Simulation summary

We ran r2SCAN ΔSCF on r2SCAN+rVV10 geometries on a surface N atom (bonded to 2 Si, and to Zn of the adsorbate; 1.4 Å below the adsorbate-free surface's top heavy atom) beside the adsorbed product of the step N-H* + ZnEt2 → N-ZnEt* + C2H6 on β-Si3N4(0001) (6.0 NH2/nm², 6.0 NH/nm²) (at a coverage of 0.67/nm²) (remark: its lab check passed, but had no case like this; the product may have lower forms) and found that its BE(N 1s) relative to E_vac of the surface prior to adsorption (single-line experimental calibration) is 399.74 eV, its N 1s chemical shift referenced to the substrate's own N 1s line is -0.68 eV, its N 1s BE shift from the substrate line (initial-state part only) is -0.58 eV and its relaxation contribution to the N 1s chemical shift with respect to the substrate peak is -0.10 eV.
We ran transition-state theory on r2SCAN+rVV10 on the etch step *ReF + *F → ReF2(g) (the Re is an adatom, and takes F from the terrace) on (0001) surface of rhenium carrying 1.0 F per nm² on the terrace (lateral cell area of 1.05 nm²) (remark: not checked against measurements; a higher saddle may lie on the way; the products lie above the transition state) and found that its log10[k(25 °C)/s⁻¹] for crossing the barrier is 0.8, its log10[k(250 °C)/s⁻¹] for crossing the barrier is 6.1 and its log10[k(600 °C)/s⁻¹] for crossing the barrier is 8.8.
We ran r²SCAN on an extra Al atom in amorphous Ru72B28 (relaxed from the largest voids, mean over sites) (remark: not checked against measurements; a learned potential made the glass) and found that its dissolution energy relative to bulk Al is -0.36 eV.
When a surface Ga atom (bonded to H and 3 O; 0.9 Å below the adsorbate-free surface's top heavy atom) beside reacted trisilylamine (split into H8NSi3 (on O) and H (on Ga)) on amorphous InGaZnO4 with 6.9 OH per nm² (coverage 0.86 per nm²) is calculated with r2SCAN ΔSCF on r2SCAN+rVV10 geometries (remark: its lab check passed, but had no case like this; one small patch, and a learned potential made the glass; the surface is metastable, as it has a lower form; other products may be lower), the Ga 2p3/2 chemical shift referenced to the substrate's own Ga 2p3/2 line is 0.24 eV, the Ga 2p3/2 BE shift from the substrate line (initial-state part only) is -0.03 eV and the relaxation contribution to the Ga 2p3/2 chemical shift with respect to the substrate peak is 0.27 eV.
We ran r2SCAN+rVV10 on rescaled rev-vdW-DF2 geometries on As_Si in IrSi(011) (Si termination, depth 2.7 Å) (lattice constants ordered b < a < c) (remark: the same calculation in rev-vdW-DF2 missed its lab check on pure metals) and found that its E_subst for As replacing Si, with μ(As) = E(AsH3, gas) − (3/2)E(H2, gas) and μ(Si) = E(solid Si) per atom is 0.57 eV.
When MoOI3* on Mo(321) is calculated with detailed balance with unit sticking on RPBE//rev-vdW-DF2 (remark: the same calculation in rev-vdW-DF2 missed its lab check on binding energies; a pose with a barely broken bond is lower; some starts fell apart, so it may be short-lived), the log10 k_des (s⁻¹) at 200 °C is -35.6, the log10 k_des (s⁻¹) at 300 °C is -26.1 and the log10 k_des (s⁻¹) at 400 °C is -19.4.
We ran r2SCAN+rVV10 on Sc-doped polar orthorhombic Hf0.5Zr0.5O2 (Pca2₁) with Sc on 6.25% of cation sites and charge-compensating vacancies on 1.56% of O sites (film constrained in plane to the (111) net of the polar phase, biaxially strained by -2%, own lowest-energy orientation, alloy modeled by one Hf15Zr15Sc2O63 SQS) and found that its effective number of nearest neighbors of Sc is 6.3, its average bond distance of Sc to its bonded neighbors is 2.122 Å, its effective number of nearest neighbors of Hf is 6.7, its average bond distance of Hf to its bonded neighbors is 2.115 Å, its effective number of nearest neighbors of Zr is 6.7 and its average bond distance of Zr to its bonded neighbors is 2.128 Å.
When the reaction HfCp(NMe2)3 → C11H22HfN3* + H* (by C-H scission; HfCp(NMe2)3 = (cyclopentadienyl)tris(dimethylamido)hafnium) at a full inhibitor layer of HCOOH (bound by HCOOH → CHO2* + ½ H2; 7.4 per nm²), less one molecule per cell, on bare W(110) (1.48 nm² cell, gas at 10 Pa) is calculated with transition-state theory on optB88-vdW//r2SCAN+rVV10 (remark: not checked against measurements; a product has no bond to the surface, and might desorb; with estimated vibrations), the common logarithm of the rate coefficient for the reverse process (per second) at 250 °C is 11.1.
When SrPdGe3 [I4mm] (r2SCAN structure) is calculated with LAK + Boltzmann transport with a constant mean free path (remark: not checked against measurements), the orbital MR (B ⊥ I, Bλ = 100 T nm, three-axis average) is 1.5 %, the orbital MR (B ⊥ I, Bλ = 1000 T nm, three-axis average) is 42 %, the three-axis-averaged longitudinal orbital magnetoresistance at Bλ = 100 T·nm is 0.68 % and the three-axis-averaged longitudinal orbital magnetoresistance at Bλ = 1000 T·nm is 14 %.
When the reaction Si2H6(g) → Si2H5* + H* (dissociative adsorption) at the two atoms of one dimer (bare Si and bare Si) on clean Si0.25Ge0.75(001) 2x1 (2.51 nm² slab cell) is calculated with r2SCAN+rVV10 (remark: one random arrangement of the alloy), the transition-state interatomic distance of the Si–Si bond made in the reaction is 2.81 Å, the d(H–Si) at the TS (bond formed) is 1.60 Å, the R(Si-H) in the transition-state geometry, bond broken is 1.73 Å and the lower bound on the imaginary mode frequency at the first-order saddle point is 133 1/cm.
We ran r2SCAN+rVV10 on adsorbed ZrCl4 on a-Si2N2O with coverages of 1.7 nm⁻² NH2, 3.4 nm⁻² OH and 3.4 nm⁻² NH (molecularly adsorbed at 0.85 per nm²) (remark: not checked against measurements; one small patch, and a learned potential made the glass; the surface is metastable, as it has a lower form) and found that its ΔE_ads (negative means binding) is -1.76 eV.
When an isolated pair of neutral He and Cs atoms (lowest electronic state found, relative to the separate atoms) is calculated with scalar-relativistic LDA (remark: not checked against measurements), the interaction potential at an internuclear distance of 0.8 Å is 69.72 eV, the interaction potential at an internuclear distance of 0.9 Å is 46.72 eV, the interaction potential at an internuclear distance of 1 Å is 32.40 eV, the interaction potential at an internuclear distance of 1.1 Å is 23.08 eV, the interaction potential at an internuclear distance of 1.2 Å is 16.71 eV and the interaction potential at an internuclear distance of 1.3 Å is 12.18 eV.
When CH3N(CH2)NH2 adsorbed on Ir(111) is calculated with optB88-vdW//rev-vdW-DF2 (remark: the same calculation in rev-vdW-DF2 missed its lab check), the formation energy referenced to gas-phase CH4, NH3 and H2 is 1.67 eV.
We ran RPBE on rescaled rev-vdW-DF2 geometries on atomic sulfur on Rh(111) (sulfur coverage of 1.8 nm⁻², most stable position) (remark: the same calculation in rev-vdW-DF2 missed its lab check on pure metals) and found that its binding energy of S on the surface with respect to gaseous H2S − H2 (negative when exothermic) is -1.89 eV.
When lone potassium atom on a free-standing one-layer h-BN membrane with a 21.8° pentagon/heptagon tilt grain boundary of the B-B bonded type (initial adsorption site, atom arriving from below) is calculated with r2SCAN+rVV10 (remark: this method missed its lab check), the vertical displacement from the sheet midplane, upward positive is -2.40 Å.
We ran B3LYP-D4/C-PCM on the second intermediate in the aqueous cleavage of the Si-O bond of Si(OSiH3)2(OH)-OSiH3 (a cluster model of SiO2) by HF with H3O⁺ (3 further explicit waters, etchant at 1 mol/L, its parts already together, associative path; at this point: adduct) and found that its Si–O_LG distance (LG: leaving group) is 1.991 Å, its silicon–fluorine distance in the new bond is 1.675 Å and its entering group–reaction centre–leaving group bond angle is 176 degrees.
When the reaction N-H* + MgCp2 → N-Mg(C5H5)* + CpH (first ligand exchange) on (NH2 + H)/Si(100)-(2×1) at one pair per dimer with all NH2 along the same edge of the row (periodic cell with a 1.18 nm² cross section) is calculated with r2SCAN+rVV10 (remark: its k-points omit Γ, so the gap may be too wide), the vacuum-aligned lowest empty level of the slab after reaction and purge of any gaseous product is -3.37 eV.
We ran B2GP-PLYP-D3(BJ)//ωB97X-D3(BJ) on electron-attachment-induced NH3 loss from gas-phase InH2(NH3) giving InH2⁻ (remark: not checked against measurements) and found that its minimum energy thermochemically required for the reaction at 0 K is -0.74 eV.
When a Zn atom (bonded to 4 O; 3.67 Å from the defect) at an O vacancy holding one H (charge +1; as H on metal; the missing O was bonded to 3 In; nearest metals In at 2.1 Å, In at 2.2 Å, In at 2.9 Å, In at 3.5 Å and Zn at 3.6 Å) in a-In-Zn-O (cation ratio In:Zn = 1:5) is calculated with r²SCAN (remark: such values missed their lab check; a learned potential made the glass), the electric quadrupole interaction constant C_Q(⁶⁷Zn) is 23.6 MHz and the quadrupole asymmetry parameter η is 0.54.
We ran PBEsol on HSE06 geometries on a Zn-for-Al substitution in alpha-alumina [R-3c] (charge 0, spin 1/2, about C1 symmetry, nucleus: Zn with 6 O at 1.92 to 2.12 Å, part of the defect, 2.08 Å from the atom with the most spin) (remark: not a gapped ground state in this method; the isotropic part lacks core polarization) and found that its ⁶⁷Zn isotropic hyperfine interaction A_iso is -27.5 MHz and its ⁶⁷Zn anisotropic hyperfine constant b (A∥ = a + 2b) is 12.6 MHz.
We ran ωB97M-V//ωB97X-D3(BJ) on gaseous TiCl3(StBu) (name: (tert-butanethiolato)trichlorotitanium) (remark: not checked against measurements; the ion is at best metastable) and found that its adiabatic ionization energy is 8.96 eV.
When the isolated neutral He–V diatomic system (for the lowest-energy unrestricted determinant found) is calculated with scalar-relativistic r2SCAN (remark: spin-contaminated, so the true ground state's may differ), the net number of unpaired spins at a separation of 0.5 Å is 1.
We ran ωB97M-V//PBE0-D3(BJ) on the gas-phase reaction ZrH(NMe2)3 → ZrH(NMe2)2 + NMe2 (remark: not checked against measurements) and found that its bond strength as the dissociation enthalpy at T = 298 K is 384.3 kJ mol⁻¹, its reaction Gibbs free energy at 298 K and 1 bar is 326 kJ mol⁻¹, its reaction Gibbs free energy at 500 K and 1 bar is 286 kJ mol⁻¹ and its reaction Gibbs free energy at 700 K and 1 bar is 247 kJ mol⁻¹.
We ran r²SCAN on a complex of added fluorine and a trivalent carbon center (back-bonded to three Si) near the interface in structural model 3 of SiO2-covered polar-face 4H-SiC (0.9 Å inside 4H-SiC from interface 2, SiO2/4H-SiC on the (000-1) C face) (remark: one site in one model; the site was built around H, so may be tight; a lower structure may be missing; a nearby site is lower; a lower state of another sort isn't counted; includes a wider rearrangement of the stack; not checked against measurements) and found that its F binding energy E_b (free-atom reference, positive if bound, E_F at the 4H-SiC CBM) is 2.93 eV.